At the CCSD(T)//ωB97X-D3(BJ) level, the gas-phase dissociative ionization e⁻ + SiCl2(SMe) → SiCl(SMe) + Cl⁺ + 2 e⁻ (remark: not checked against measurements) shows a thermochemical threshold energy at 0 K of 15.66 eV. At the PBE0-D3(BJ) on r²SCAN+rVV10 geometries level, the reaction Si-N + H2O → Si-OH + H-N of one molecule with one Si-N bond in amorphous hydrogenated silicon-rich nitride (SiN:H) with 13 atomic percent hydrogen (simulation cell Si₅₂N₅₆H₁₆) (at one 1.73 Å bond picked as typical, with the attacked Si bonded to 1 H, 2 N and 1 Si, and the leaving N to 3 Si at angles of 108° and 127° to the bond) (remark: barely checked against measurements; the glass is a bond-switching model; probably about 0.2 eV too low, to judge by coupled cluster on molecules; the attacked bond doesn't fully break) shows a transition-state energy (relative to the free gas and the empty glass) of 1.32 eV. According to PBEsol ΔSCF on HSE06 geometries, an O atom (bonded to 1 Ge at 1.72 Å and 1 Al at 1.78 Å with an angle of 164°; 1.4 Å into the amorphous Al2O3 from the interface) in a stack of Al₂O₃ film on the Ge(001) substrate (remark: atoms' shifts narrowly missed their lab check; one small model of the interface) has a core-level O 1s binding-energy shift (relative to the mean line inside the amorphous Al2O3) of -0.91 eV, an initial-state part of the O 1s shift (relative to the mean line inside the amorphous Al2O3) of 0.19 eV and a final-state (screening) part of the O 1s shift (relative to the mean line inside the amorphous Al2O3) of -1.10 eV. At the rev-vdW-DF2 level, the reaction CH3C(CH3)C(CH3)CH3* → CH3C(CH2)C(CH3)CH3* + H* on Ru(10-15) (remark: this method missed its lab check) shows an activation barrier from the adsorbed reactant of 0.19 eV and an energy of the transition state relative to the gas-phase reactant of -1.75 eV. At the scalar-relativistic Hartree-Fock level, a pair of neutral B and Te atoms in vacuum (lowest state found, referenced to the free atoms) (remark: not checked against measurements) shows an interaction energy (1.6 Å apart) of 0.629 eV and an interaction energy (1.8 Å apart) of -1.830 eV. According to DLPNO-CCSD(T)/CBS//B3LYP-D4 plus ωB97M-V/SMD solvation, Si–H bond cleavage in the silicon cluster model Si(SiH₃)F₂-H by OH⁻ in aqueous solution (associative pathway, 3 additional explicit waters, etchant concentration 1 mol/L) (remark: this method missed its lab check) has a Gibbs energy barrier at 25 °C (largest rise from the reactants or any minimum reached first) of 80.2 kJ/mol and a log10 of the Eyring rate per bond in s⁻¹ (25 °C, 1 mol/L of etchant) of -1.3. At the PBEsol ΔSCF on HSE06 geometries level, an O atom (bonded to 3 Hf at 2.04 to 2.11 Å; 4.2 Å from the defect's centre; 1.6 Å into the amorphous HfO2 from the interface) at interstitial H (charge +1; 4.6 Å into the amorphous HfO2 from the interface) in a stack of a-HfO₂/a-SiO₂ stack (remark: atoms' shifts narrowly missed their lab check; one small model of the interface) shows a core-level O 1s binding-energy shift (relative to the same atom without the defect) of 0.16 eV, an initial-state part of the O 1s shift (relative to the same atom without the defect) of 0.17 eV and a final-state (screening) part of the O 1s shift (relative to the same atom without the defect) of -0.01 eV. At the LAK ΔSCF on r²SCAN geometries level, an In atom (neighbours O at 2.11, 2.16, 2.20, 2.27 and 2.36 Å; H at 1.96 Å; nearest metal Zn at 3.38 Å; 1.96 Å from the defect) at an O vacancy holding two H (charge +2; as one H on metal and a hydroxyl; the missing O was bonded to 4 In; nearest metals In at 2.0 Å, In at 2.1 Å, In at 2.4 Å, In at 2.6 Å and In at 3.5 Å) in amorphous In-Zn-O with In:Zn = 1:1 (remark: not checked against measurements; a learned potential made the glass; without the cell's charged background, about 0.2 eV higher per unit of positive charge) shows a core-level In 3d binding-energy shift (relative to its element's mean in the defect-free film) of 0.01 eV. According to RPA@PBEsol//r²SCAN+rVV10, the reaction HCl(g) → HCl(surface, split or whole) on hydroxylated monoclinic HfO₂(1̄11) with 2.3 × 10¹⁴ terminal and 2.3 × 10¹⁴ bridging OH cm⁻², after adsorbing 4.6 × 10¹⁴ HCl cm⁻² (1.31 nm² surface cell) (remark: not checked against measurements) has a mean reaction energy (from zero up to this coverage) of -1.42 eV. At the ωB97X-D3(BJ) level, gaseous Zr(NEt2)⁻ (triplet, anion of: (diethylamido)zirconium) shows a Zr-N distance of 2.081 Å. According to B2GP-PLYP-D3(BJ)//ωB97X-D3(BJ), the gas-phase dissociative electron attachment e⁻ + GeHMe3 → GeHMe2 + CH3⁻ (remark: not checked against measurements) has a thermochemical threshold energy at 0 K of 3.41 eV. According to harmonic transition-state theory on RPBE//rev-vdW-DF2, *H₂O + *Cl → *HCl + *OH on Co(0001) has a log10 of the forward rate constant in s⁻¹ (200 °C, per site at unit coverages) of 1.7, a log10 of the forward rate constant in s⁻¹ (300 °C, per site at unit coverages) of 3.7, a log10 of the forward rate constant in s⁻¹ (400 °C, per site at unit coverages) of 5.2 and a log10 of the backward rate constant in s⁻¹ (300 °C, per site at unit coverages) of 12.6. At the PBEsol on r²SCAN+rVV10 geometries level, a vacancy of O at the head-to-tail 90° domain wall on (101) in tetragonal PbTiO3 (defect charge +2, position (0.5, 0, 0.5) in the cell of the nonpolar reference structure, wall area per defect 89 Å²) (remark: not checked against measurements; the periodic cell distorts the wall's potential step; uncorrected for its images' field, which can attract the wall) shows a binding energy to the wall (positive if they attract) of 0.226 eV and a size of its energy difference between the two domains of 0.003 eV. According to r²SCAN+rVV10, a Pca2_1 ZrO₂ (100) slab in vacuum (6 cation layers) (P ∥ c, 2 HF(ads) per face, 26 Å² cell) (remark: not checked against measurements) has a surface energy (mean of both faces, relative to the crystal and free HF at 0 K) of -0.82 J/m², an energy relative to the bulk monoclinic (P21/c) phase and free HF at 0 K of -185.0 meV per cation, an energy of the crystal that it was cut from relative to the bulk monoclinic (P21/c) phase of 34.8 meV per cation and an energy change from the bare film (per HF taken up, negative if favorable) of -2.078 eV. According to r²SCAN, an O atom (bonded to 3 In and 1 Zn; 2.92 Å from the defect) at interstitial H (charge +1; as a hydroxyl; nearest metals Zn at 2.4 Å, Zn at 2.5 Å, Zn at 2.6 Å, Ga at 2.6 Å and In at 2.6 Å) in a-InGaZnO₄ cooled at a rate of 270 × 10¹² K/s (remark: such values missed their lab check; a learned potential made the glass) has a quadrupole coupling C_Q of ¹⁷O of 2.58 MHz and a field-gradient asymmetry η of 0.14. According to r²SCAN on r²SCAN+rVV10 geometries, a C atom (bonded to H and 2 C; one of 5 alike) of intact adsorbed aniline on bare AlN (101̄0) substrate (adsorbate coverage of 1.08 per nm²) has a Bader charge of C (ground state) of 0.02 e, a Bader charge of C (with the core hole, counting its charge) of -1.24 e, an adsorbate's gain of Bader electrons with the core hole (which overstates the charge transfer) of 0.21 and a range of the initial-state C 1s shifts over the like atoms (highest less lowest) of 0.26 eV. According to LAK on r²SCAN geometries, an H atom (neighbours Zn at 1.67 Å (which has 2 O), Zn at 1.77 Å (4 O); nearest O at 2.30 and 2.66 Å) at an O vacancy holding two H (charge +1; as two H on metals; the missing O was bonded to 4 Zn; nearest metals Zn at 1.7 Å, Zn at 2.0 Å, Zn at 2.5 Å, Zn at 3.2 Å and Zn at 3.5 Å) in amorphous In-Zn-O with In:Zn = 1:3 (remark: a learned potential made the glass; the structure isn't a minimum in HSE06; this form is never the stable one in HSE06) has a net s spin on the atom (in its PAW sphere) of 0.091 electrons. At the rev-vdW-DF2//r²SCAN+rVV10 level, the reaction BuNH2 → C4H10N* + H* (by N-H scission, with the H going to the surface's N; BuNH2 = butylamine) on clean (100) surface of TiN (1.16 nm² supercell) (remark: not checked against measurements) shows a reaction energy (from the separated reactants to the adsorbed products) of -0.17 eV. At the LAK on r²SCAN geometries level, a Zn atom (neighbours O at 1.93, 1.98, 2.01 and 2.04 Å; nearest metal Zn at 3.02 Å; 3.02 Å from the defect) at interstitial H (charge +1; as a hydroxyl; nearest metals Ga at 2.4 Å, In at 2.4 Å, In at 2.7 Å, Zn at 2.8 Å and Zn at 3.0 Å) in amorphous In-Ga-Zn oxide (In:Ga:Zn = 2:1:2) (remark: such values missed their lab check; a learned potential made the glass) shows a quadrupole coupling C_Q of ⁶⁷Zn of 12.0 MHz and a field-gradient asymmetry η of 0.54. According to r²SCAN, the SnS-type SnSe monolayer (uniaxial strain ε = +4% (armchair), other in-plane axis fixed, optimized from a polar initial guess) (remark: not checked against measurements) has a computed band gap of 1.66 eV. At the a collision-limit estimate on ωB97M-V//PBE0-D3(BJ) level, the gas-phase reaction BCl2I → BClI + Cl (remark: not checked against measurements) shows a log10 of an upper bound on the high-pressure rate constant in s⁻¹ (200 °C) of -37.5, a log10 of an upper bound on the high-pressure rate constant in s⁻¹ (300 °C) of -28.0 and a log10 of an upper bound on the high-pressure rate constant in s⁻¹ (400 °C) of -21.3. At the transition-state theory on rev-vdW-DF2//r²SCAN+rVV10 level, the etch step (*O)SiF3 + H2O(g) → *OH + SiF3(OH)(g) (H2O breaking the last Si-O back bond) on (101)-oriented α-cristobalite SiO₂ with 4.9 single surface silanol groups per square nanometer (1.63 nm² surface cell) (remark: r2SCAN+rVV10 missed its lab check on barriers) shows a log10 of the rate of crossing the barrier in s⁻¹ (from the gas at 1 Torr, per free site, 25 °C) of -9.5, a log10 of the rate of crossing the barrier in s⁻¹ (from the gas at 1 Torr, per free site, 250 °C) of -5.0, a log10 of the rate of crossing the barrier in s⁻¹ (from the gas at 1 Torr, per free site, 600 °C) of -2.4, a log10 of the rate constant of crossing the barrier in s⁻¹ (from the adsorbed state, 25 °C) of -6.4, a log10 of the rate constant of crossing the barrier in s⁻¹ (from the adsorbed state, 250 °C) of 1.4 and a log10 of the rate constant of crossing the barrier in s⁻¹ (from the adsorbed state, 600 °C) of 5.5. At the r²SCAN level, a Zn atom (neighbours O at 1.92, 2.00 and 2.02 Å; H at 1.61 Å; nearest metal Zn at 2.88 Å; 1.61 Å from the defect) at interstitial H (charge -1; as H on metal; nearest metals Zn at 1.6 Å, Zn at 1.6 Å, In at 2.7 Å, Zn at 3.1 Å and Zn at 3.2 Å) in amorphous oxide with a metal composition of In:Ga:Zn = 1:3:6 (remark: not checked against measurements; a learned potential made the glass; usually not the lowest form at this charge; includes a lasting rearrangement of the glass; without the cell's charged background, about 0.2 eV higher per unit of positive charge; with the core hole its sign may differ) shows an initial-state Zn 1s binding-energy shift (relative to its element's mean in the defect-free film) of 0.49 eV and an initial-state Zn 1s binding-energy shift (relative to the same atom without the defect) of 0.31 eV. At the optB88-vdW//rev-vdW-DF2 level, the reaction Al(C2H5)* → Al* + C2H5* on Al/Sc-terminated Al3Sc(111) (remark: this method puts whole depositions too far uphill) shows a reaction energy (each species adsorbed separately) of 0.25 eV. At the scalar-relativistic r²SCAN level, an isolated pair of neutral C and O atoms (lowest electronic state found, relative to the separate atoms) (remark: not checked against measurements) shows an interaction energy (0.05 Å apart) of 9976.2 eV, an interaction energy (0.07 Å apart) of 6393.5 eV, an interaction energy (0.1 Å apart) of 3843.1 eV, an interaction energy (0.125 Å apart) of 2712.6 eV, an interaction energy (0.15 Å apart) of 1993.5 eV and an interaction energy (0.2 Å apart) of 1168.4 eV. At the B3LYP-D4/C-PCM level, the bond-cleaving attack of water, assisted by ethylenediamine (en), on the Si–N bond of the Si3N4 cluster model SiF₃-NHSiH₃ in the aqueous phase (associative pathway, 3 additional explicit waters, etchant concentration 1 mol/L) (remark: this method missed its lab check; another path, with a much lower barrier, may be taken instead; ωB97M-V's Si-N barriers are far below those from measured etch rates) shows a Gibbs energy rise at 25 °C (between the two points that set ωB97M-V's barrier) of 48.5 kJ/mol. According to r²SCAN+rVV10, the reaction MoO2(acac)2 → C10H13MoO6* + H* (by C-H scission; MoO2(acac)2 = bis(acetylacetonato)dioxomolybdenum) on bare W(110) (1.48 nm² cell) (remark: this method missed its lab check on barriers; other bonds change too; the adsorbed molecule has a nearly broken bond) has an activation barrier (from the adsorbed state) of 0.00 eV. At the r²SCAN-D4//ωB97X-D3(BJ) level, e + ZnH(SiH₃) → SiH₃ + ZnH+ + 2e (dissociative ionization, gas phase) (remark: not checked against measurements) shows a thermochemical threshold energy at 0 K of 10.87 eV. At the HSE06 (partly with r²SCAN force constants) + T-matrix level, an interstitial copper atom (Cuᵢ) in zinc-blende AlAs (charge state +1) (remark: not checked against measurements; the defect's scattering is probably a little low; a weak resonance can come from the cell's size) shows a resonant phonon-scattering frequency of 1.9 THz. According to PBE0-D3(BJ)//ωB97X-D3(BJ), the vapor-phase elimination of atomic Br from FeOBr₂ to give FeOBr (remark: not checked against measurements; the double hybrid and the other functionals disagree) has a bond dissociation energy at 0 K of 1.79 eV. According to scalar-relativistic ωB97M-V, a pair of neutral Ti and Cr atoms in vacuum (lowest state found, referenced to the free atoms) (remark: not checked against measurements) has an interaction energy (1.8 Å apart) of 0.332 eV. At the DD-r²SCAN level, interstitial Pt in wurtzite GaN [P63mc] (net spin 0 μB at charge +2 and 1 μB at charge +1) shows a mass-weighted displacement ΔQ between the charge states (+2/+1) of 7.15 amu^½ Å and a largest displacement of an atom between the charge states (+2/+1) of 0.40 Å.